WC gives neutral O at an interstitial site (O<sub>i</sub>) in rhombohedral ordered Zr<sub>0.5</sub>Ti<sub>0.5</sub>N [R-3m, rhombohedral] (relative to the pure elements, supercell of 28 atoms) (remark: doubtful: it includes the strain energy of another functional's geometry) a defect formation enthalpy ΔH<sub>f</sub> of 0.7 eV.
SevenNet-0 (machine-learned potential) predicts that a neutral Se-on-Bi antisite in LiBiSe2 [R-3m] (28-atom cell, from the pure elements) has a defect formation enthalpy ΔH<sub>f</sub> of 1.8 eV.
PBE predicts that a neutral Al-on-As antisite in zinc-blende AlAs [F-43m] (32-atom cell, As-rich) has a defect formation enthalpy ΔH<sub>f</sub> of 4.7 eV.
r2SCAN gives neutral As on the P site (As<sub>P</sub>) in rhombohedral ordered In<sub>0.75</sub>Ga<sub>0.25</sub>P<sub>0.25</sub>As<sub>0.75</sub> [R3m, rhombohedral] (relative to the pure elements, supercell of 32 atoms) (remark: doubtful: it includes the strain energy of another functional's geometry) a defect formation enthalpy ΔH<sub>f</sub> of -0.3 eV.
LDA gives a neutral N monovacancy (V<sub>N</sub>) in orthorhombic LiSiNO [Pca2<sub>1</sub>, orthorhombic] (relative to the pure elements, supercell of 32 atoms) (remark: doubtful: it includes the strain energy of another functional's geometry) a defect formation enthalpy ΔH<sub>f</sub> of 6.5 eV.
MACE-MPA-0 (machine-learned potential) predicts that a neutral C interstitial (C<sub>i</sub>) in rhombohedral Hf<sub>2</sub>CO [R-3m, rhombohedral] (relative to the pure elements, supercell of 28 atoms) has a defect formation enthalpy ΔH<sub>f</sub> of 0.6 eV.
WC predicts that a neutral N monovacancy (V<sub>N</sub>) (next to 1 Ge) in trigonal MgGeN<sub>2</sub> [P3m1, trigonal] (relative to the pure elements, supercell of 36 atoms) (remark: doubtful: it includes the strain energy of another functional's geometry) has a defect formation enthalpy ΔH<sub>f</sub> of 1.5 eV.
LDA predicts that a neutral Pt monovacancy (V<sub>Pt</sub>) (10-fold site) in trigonal Pt<sub>2</sub>Ge [P31m, trigonal] (27-site supercell, μ_Ge at the Ge-rich limit) (remark: doubtful: it includes the strain energy of another functional's geometry) has a defect formation enthalpy ΔH<sub>f</sub> of 0.0 eV.
PBE predicts that a neutral Fe interstitial (Fe<sub>i</sub>) in orthorhombic FePCl [Pmn2<sub>1</sub>, orthorhombic] (relative to the pure elements, supercell of 24 atoms) has a defect formation enthalpy ΔH<sub>f</sub> of 0.4 eV.
SevenNet-0+D3(BJ) (machine-learned potential) gives a neutral Sb monovacancy (V<sub>Sb</sub>) in GaSb-I (32-site supercell, μ_Ga at the Ga-rich limit) a defect formation enthalpy ΔH<sub>f</sub> of 1.7 eV.
PET-MAD-S 1.6 (machine-learned potential) gives neutral F at an interstitial site (F<sub>i</sub>) in trigonal GaB<sub>2</sub>As<sub>3</sub> [P3m1, trigonal] (relative to the pure elements, supercell of 36 atoms) a defect formation enthalpy ΔH<sub>f</sub> of -2.0 eV.
PBE+D3(BJ) predicts that neutral F at an interstitial site (F<sub>i</sub>) in CuAu-ordered AgInSe<sub>2</sub> (relative to the pure elements, supercell of 32 atoms) (remark: doubtful: it includes the strain energy of another functional's geometry) has a defect formation enthalpy ΔH<sub>f</sub> of -1.3 eV.
LDA predicts that a neutral N monovacancy (V<sub>N</sub>) (site 1 of 6) in trigonal ordered In<sub>0.5</sub>Ga<sub>0.5</sub>N [P3m1, trigonal] (relative to the pure elements, supercell of 36 atoms) (remark: doubtful: it includes the strain energy of another functional's geometry) has a defect formation enthalpy ΔH<sub>f</sub> of 1.8 eV.
PBEsol predicts that a neutral Pt monovacancy (V<sub>Pt</sub>) in trigonal PtSeTe [P3m1, trigonal] (relative to the pure elements, supercell of 27 atoms) has a defect formation enthalpy ΔH<sub>f</sub> of 2.0 eV.
PBEsol predicts that a neutral Nb monovacancy (V<sub>Nb</sub>) in cubic ZrNb<sub>2</sub> [Fd-3m, cubic] (24-site supercell, μ_Zr at the Zr-rich limit) has a defect formation enthalpy ΔH<sub>f</sub> of 1.5 eV.
revPBE gives a neutral As monovacancy (V<sub>As</sub>) (site 4 of 5) in monoclinic ordered In<sub>0.4</sub>Al<sub>0.6</sub>As [Cm, monoclinic] (relative to the pure elements, supercell of 30 atoms) (remark: doubtful: it includes the strain energy of another functional's geometry) a defect formation enthalpy ΔH<sub>f</sub> of 1.5 eV.